DFT-LDA predicts that the (100) surface of Ba3Au4 [Immm] (d_slab = 10.9 Å) has a density of states within about 0.2 eV of the Fermi energy of 0.560 states/eV per atom.